When Ni5Ba2Ge4 (C2/m) (+1.6% biaxial strain in the (010) plane, other dimensions held) is calculated with r²SCAN, the density of states within about 0.4 eV of the Fermi level is 0.564 states/eV per atom, the energy relative to the unstrained cell is 4.862 meV/atom and the mean in-plane stress, positive in tension is 2.538 GPa.